Computed values

At the PBEsol+D3(BJ) level, a (110) film of SrCaAuAg (about 8 Å thick, with Hg for the outermost Ag) shows a calculated band gap Eg of 0.00 eV.
According to r2SCAN meta-GGA, the Tl5BiTe4 (1 0 0) surface in C2/m, #12 (9.6 Å thick layer) has a calculated band gap Eg of 0.79 eV.